DFT results

formula	space group	system	method	remark	result	experiment
LaNiN	P4$_2$/mmc	$\mathrm{Cl_{N}}$ defect, 1 in every 8 substituted	r2SCAN+rVV10	-	N(E) within ~0.4 eV of E$_F$ 0.484 states/eV per atom	-
Zr$_4$S$_3$OH$_4$Br$_4$	R3m	-	rev-vdW-DF2	-	electron effective mass m* 1.56 mₑ	-
Ba$_2$Hf$_3$O$_8$	C2/m	-	hybrid DFT (HSE06)	-	theoretical bandgap energy 5.75 eV	-
InAl$_5$As$_6$	P1	neutral $\mathrm{Al_{As}}$ defect (site 3 of 3), relative to the pure elements, supercell of 36 atoms	AM05	doubtful: it includes the strain energy of another functional's geometry	E$_{form}$ 3.81 eV	-
Sr$_2$Zn$_4$InAl$_3$	P-4m2	neutral $\mathrm{Va_{Al}}$ defect (4-fold site), 30 atoms/cell	BEEF-vdW	-	N(E) within ~0.4 eV of E$_F$ 0.435 states/eV per atom	-
MgLa$_2$Ni$_4$Ge$_3$	P-4m2	-	AM05	-	N(E) within ~0.4 eV of E$_F$ 0.734 states/eV per atom	-
SrYSe2F	P4/nmm	(100) surface, 8.1 Å film	hybrid DFT (HSE06)	-	theoretical bandgap energy 1.61 eV	-
BaAg$_2$SiSe$_2$Te$_2$	C2	(100) surface, 7.3 Å thick	DFT (r2SCAN)	-	ionization potential 5.29 eV	-
ordered In$_{0.5}$Ga$_{0.5}$S	C2/m	-	DD-RSH-CAM	-	theoretical bandgap energy 2.35 eV	-
La$_6$YS$_8$	I4/mmm	neutral $\mathrm{Y_{La}}$ defect, relative to the pure elements, supercell of 30 atoms	r2SCAN+D3(BJ)-ATM	-	E$_{form}$ 0.36 eV	-
NiAg$_2$Al$_5$	R3m	(11-20) surface, 5.7 Å thick	DFT (r2SCAN)	doubtful: the cells may differ in a second way, such as a distortion that only some of them made, so their differences needn't come from the stated change	N(E) within ~0.2 eV of E$_F$ 0.469 states/eV per atom	-
Nb$_5$Co$_5$RuPt	Imm2	-	DFT (r2SCAN)	-	heat of formation -0.16 eV atom⁻¹	-
Mn3Co4Pt	P-4m2	-	optB86b-vdW	-	N(E) within ~0.4 eV of E$_F$ 1.665 states/eV per atom; degree of spin polarisation around E$_F$ 13.21 %; highest spin magnetic moment among all atomic sites 3.207 Bohr magnetons	-
beta-U$_2$N$_3$	-	-	DFT (r2SCAN)	-	N(E) within ~0.4 eV of E$_F$ 0.609 states/eV per atom; degree of spin polarisation around E$_F$ 93.21 %; highest spin magnetic moment among all atomic sites 1.572 Bohr magnetons	-
SiS2	-	Ga substituting for Si in a sheet, 11.1% Ga	WC	doubtful	M$_{tot}$ per cell 0.500 Bohr magnetons; highest spin magnetic moment among all atomic sites 0.031 Bohr magnetons	-
MgY$_2$Te$_4$	I4$_1$/amd	$\mathrm{Se_{Te}}$ defect, 1 in every 16 substituted	DFT-PBEsol	-	substitution energy E$_{sub}$ -0.73 eV	-
scheelite-type YVO$_4$	-	-	HSEsol	-	theoretical max. energy gap near E$_F$ 4.334 eV; theoretical energy separation between the highest filled and lowest empty states 4.334 eV	YVO4 (I41/amd): band gap = 3.8 eV
Hf2RuAu6	C2/m	(100) surface, 12.0 Å film	PET-OMat-S (machine-learned potential)	-	surface energy per unit area 1.12 J/m2	-
Ir2Sn3	C2/c	(100) surface, 9.9 Å film	hybrid DFT (HSE06)	-	theoretical bandgap energy 0.00 eV	-
SnAu	-	(110)-oriented slab, thickness ≈ 15 Å, Bi substituted for the outermost Sn	sX-LDA	-	N(E) within ~0.2 eV of E$_F$ 0.387 states/eV per atom	-
In$_4$Ga$_3$AlSe$_8$	P-42m	-	DFT (r2SCAN)	-	cell parameter a 8.228 angstrom; unit cell dimension c 6.089 angstrom	-
Ga3Al2As3Sb2	C2	Ge substituting for As (next to 4 Al), 1 in 9	DFT-PBEsol	doubtful	substitution energy E$_{sub}$ 1.36 eV	-
Ba$_3$Pd$_2$Ag$_7$	R-3m	-	hybrid DFT (HSE06)	doubtful: it includes the strain energy of another functional's geometry	heat of formation -0.25 eV atom⁻¹	-
SrSnO3	Imma	Ag substituting for Sn, 12.5% Ag	DFT (r2SCAN)	-	M$_{tot}$ per cell 1 Bohr magnetons; highest spin magnetic moment among all atomic sites 0.329 Bohr magnetons	-